DFT results

DFT-PBEsol run on Cs2ZnSnTeSe3 (Cm) finished: heat of formation = -0.77 eV/atom
DFT (r2SCAN) run on LaScPtNiZn4 (Amm2) finished: heat of formation = -0.52 eV/atom
MACE-MPA-0 (machine-learned potential) run on K4InBr5 (I4/m) finished: heat of formation = -1.68 eV/atom
mBEEF run on Ba4SbAsH2 (Imma) (remark: doubtful: it includes the strain energy of another functional's geometry) finished: heat of formation = -1.00 eV/atom
DFT (r2SCAN) run on Sn2GeTe4 (C2/m) finished: heat of formation = -0.13 eV/atom
DFT-PBEsol run on KBaSb (P63/mmc) finished: heat of formation = -0.82 eV/atom
DFT (r2SCAN) run on CaYS2 (P63/mmc) finished: heat of formation = -2.32 eV/atom
vdW-DF-cx run on Zr3Sc3Sn2 (Fmmm) (remark: doubtful: it includes the strain energy of another functional's geometry) finished: heat of formation = -0.44 eV/atom